Simulation summary

With PET-MAD-S 1.6 (machine-learned potential), we obtain for Cs$_{2}$HF in R$\bar{3}$m a C$_{44}$ of 13.07 GPa, a Poisson's ratio (Voigt–Reuss–Hill average) of 0.257, a longitudinal wave velocity of the polycrystalline aggregate of 2.583 km s⁻¹, a transverse elastic wave velocity in the polycrystal of 1.477 km s⁻¹ and a Debye temperature derived from elastic moduli of 158.5 K.

With LDA, we obtain for Si-XII(11$\bar{2}$0) surface (hydrogen-terminated film, 16.4 Å thick) an ionization energy of 4.46 eV.

Calculations on Ge on the Ga site in GaP in R$\bar{3}$m (1 out of 26) with r2SCAN (remark: doubtful) yield a substitutional energy of 1.33 eV.

With PBE, we obtain for Co$_{2}$NiSi$_{6}$ in C2/m a near-Fermi-level density of states (DOS, window half-width ≈ 0.4 eV) of 0.235 states/eV per atom.